First-principles data

compound & case & method & remark & result \\
\hline
unsupported (112) nanosheet comprising 8 cationic layers of t-ZrO$_2$ (P42/nmc) & indexing cell: 3.6 × 3.6 × 5.2 Å, surface substitution: O → 2 Cl, count on each face: 1 per 37 Å² cell & PBEsol on r2SCAN+rVV10 geometries & not checked against measurements; the bare film is only metastable; it may have no barrier to the lower form; only metastable & ΔE per O → 2 Cl exchange vs. the bare slab (HCl in, H$_2$O out, negative if favorable) -2.463 eV \\
free-standing Hf$_{0.5}$Zr$_{0.5}$O$_2$ slab (parent phase: polar orthorhombic Pca21, orientation: (101), cation layers: 8) & c as the polar axis, Hf and Zr alternating plane by plane, 1 O removed from each face of the 37 Å² slab cell with 2 F added for each one & PBEsol on r2SCAN+rVV10 geometries & not checked against measurements; includes the effect of the field from its faces' net charge; the bare film is only metastable; it may have no barrier to the lower form; only metastable & ΔE per O → 2 F exchange vs. the bare slab (HF in, H$_2$O out, negative if favorable) -3.031 eV \\
free-standing HfO$_2$ slab (parent phase: polar orthorhombic Pca21, orientation: (011), cation layers: 8) & bulk P along [001], 3 surface oxygen per face per 37 Å² cell replaced, each by 2 fluorine atoms & r2SCAN+rVV10 & not checked against measurements; includes the effect of the field from its faces' net charge; the bare film is only metastable & ΔE per O → 2 F exchange vs. the bare slab (HF in, H$_2$O out, negative if favorable) -2.191 eV \\
free-standing wurtzite (P6_3mc) AlN(0001) slab with 6 cation layers & 2×2 lateral supercell (A = 33 Å²), Cl⁻ anions added on the positive polar face and H⁺ cations on the negative one, 2 per face & r2SCAN+rVV10 & not checked against measurements; includes the effect of the field from its faces' net charge; the bare film is only metastable & E$_{ads}$ per charge pair put on the faces of the bare film by taking up HCl (negative if favourable) -6.178 eV \\